| crystal | symmetry | case | method | electron work function [eV] |
|---|---|---|---|---|
| Y₃Au | Pnma | (021) surface | r²SCAN | 3.26 |
| Co₂InGe | Fm3̄m | (331) surface | r²SCAN | 4.49 |
| TiNb₂C₂ | C2/m | (131) surface | r²SCAN | 3.89 |
| Ca₂Zn₇Al | P4̄m2 | (112) surface | r²SCAN | 3.81 |
| TiRh8 | I4/mmm | (301) surface | r²SCAN | 4.95 |
| Mn₅Ni₈Sn₃ | R3̄m | (112̄0) surface | r²SCAN | 4.50 |
| La₂SnSe | I4₁/amd | (101) surface | r2SCAN+rVV10 | 2.99 |
| Y6Ni2Rh | Immm | (101) surface, no spin | r²SCAN | 3.32 |
| Sn5Se6 | C2/m | (40-1) surface | r2SCAN+rVV10 | 4.71 |
| Ni2Ge | Pnma | (101) surface, no spin | r²SCAN | 4.84 |
| YAu₃Ga₂ | C2/m | (201̄) surface | r²SCAN | 4.42 |
| Fe₂Cd | Fd3̄m | (331) surface | r²SCAN | 3.98 |
| CrAl₃ | I4/mmm | (112) surface | r²SCAN | 4.24 |
| Ta₃Al₂Si₄ | C2 | (001) surface | r²SCAN | 4.09 |
| IrAg₈ | I4/mmm | (110) surface | r²SCAN | 4.26 |
| CrGa₄ | Pnnm | (100) surface | r²SCAN | 4.23 |
| tau-Ta₂Co₂₁B₆ | - | (111) surface | r²SCAN | 4.48 |
| half-Heusler NbCoSb | F-43m | (110) surface | r²SCAN | 4.30 |
| MnRh₄Ge₂ | R3̄m | (0001) surface | r²SCAN | 4.24 |
| FeIr₄ | I4/m | (121) surface | r²SCAN | 5.29 |
| CaNi₂Ge₂ | I4/mmm | (001) surface, another cut, no spin | r²SCAN | 2.39 |
| A15 Ta₃Sn | - | (221) surface | r²SCAN | 4.05 |
| Sc₂Au₂Sn | P4/mbm | (101) surface | r²SCAN | 3.60 |
| Zr₂NiAl₃ | R3̄m | (112̄0) surface, no spin | PBEsol | 4.19 |